Au1 Cl1 I2 K4 in P2/m by r2SCAN+D3(BJ)-ATM+SOC -> me* 0.72 m_0
Sr4N2HI in R-3m by LDA -> me* 0.72 m_0
Al1 Ga1 In3 Sb5 in Imm2 by r²SCAN -> me* 0.03 m_0
Be1 Mg1 P4 Sn2 in I4̄2m by GGA-PBEsol -> me* 0.16 m_0
Be2 Mg1 S5 Zn2 in R3m by r²SCAN -> me* 0.43 m_0
Bi1 La1 Na2 Se4 in P2/m by LDA (VWN) (remark: doubtful) -> me* 0.24 m_0
Ba3Ca4O7 in Immm by r²SCAN -> me* 0.72 m_0
Ag1 F6 K1 Pt1 in P312 by r2SCAN+D3(BJ)-ATM (remark: doubtful) -> me* 4.80 m_0
Au1 Br2 I2 Tl1 in C2/c by TASK -> me* 0.54 m_0
Cd2 Ga1 Na1 S4 in I4̄2m by r²SCAN -> me* 0.21 m_0
B2 Ge1 Mg1 O6 in R3̄ by r²SCAN -> me* 1.05 m_0
Cs1 Ga1 Se2 in C2/c by HSE (remark: doubtful) -> me* 0.28 m_0
Al2 B2 Ga1 P5 in Imm2 by r²SCAN -> me* 0.37 m_0
Ca1 O1 Te1 Zn1 in P6₃mc by TM -> me* 0.27 m_0
Ca1 N2 Si1 in I4̄2d by LDA -> me* 1.38 m_0
Ca1 I3 K1 in R3̄ by GGA-PBEsol -> me* 0.31 m_0
ordered Ga₀.₅Al₀.₅Sb in Pmm2 by GGA-PBEsol (remark: doubtful) -> me* 0.04 m_0
Cd1 Pb4 Se2 Te3 in C2/m by HSE -> me* 0.18 m_0
MgGe2O5 in Cmcm by r²SCAN -> me* 0.32 m_0
In2Al3Sb4As in R3m by MN15-L -> me* 0.08 m_0
Rb2BaSn2Te4 in C2/m by LDA -> me* 0.23 m_0
Be2 Bi1 Ge2 P3 in C2 by HSE -> me* 0.31 m_0
RbNaSe in P4/nmm by r2SCAN+D4 -> me* 0.26 m_0
YBiOS2 in Ima2 by mBEEF -> me* 0.27 m_0
Au1 Cl1 O2 Sr2 in R3̄m by GGA-PBEsol -> me* 0.60 m_0
Ca4 O3 Te1 in Pm3̄m by SOGGA -> me* 0.44 m_0
Al1 Br4 I2 Mg1 Tl1 in C2 by LDA -> me* 0.58 m_0
ordered In₀.₅Al₀.₅Se in Cc by GGA-PBEsol -> me* 0.26 m_0
NaLiLaYTe4 in P2/m by TASK (remark: doubtful) -> me* 0.49 m_0
Cl3 Fr2 I2 Na3 in Cm by r²SCAN -> me* 0.35 m_0
Ca4 Se3 Sr2 Te3 in C2/m by r²SCAN (remark: doubtful) -> me* 0.38 m_0
As1 Sr1 Zn1 in C2/m by r2SCAN+SOC -> me* 0.43 m_0